Cd_B–V_N complex in free-standing monolayer h-BN by r²SCAN+rVV10 (remark: depends on the cell's size; a lower bound, as the guest's own compounds aren't counted; not checked against measurements) → formation energy of the neutral defect (B-rich, Cd from hcp Cd) 6.78 eV, formation energy of the neutral defect (N-rich, Cd from hcp Cd) 6.78 eV
P on W's site in free-standing monolayer 2H-WSe2 by HSE06 (remark: a lower bound, as the guest's own compounds aren't counted; not checked against measurements) → formation energy of the neutral defect under W-rich conditions, with P from black P 4.65 eV, formation energy of the neutral defect under Se-rich conditions, with P from black P 2.71 eV
adjacent in-plane (Cl_S)2 pair in free-standing monolayer 2H-MoS$_2$ by HSE06 (remark: not checked against measurements) → E$_f$(q=0), references Cl$_2$ gas and α-S 2.27 eV
Ga_ad on free-standing ML 2H-WS$_2$ by r²SCAN+rVV10 (remark: depends on the cell's size; not checked against measurements) → neutral defect formation energy relative to bulk Ga 1.98 eV
substitutional Pb on the Ga site in freestanding GaS monolayer by r²SCAN+rVV10 (remark: not checked against measurements) → neutral formation energy referenced to fcc Pb and solid Ga 2.31 eV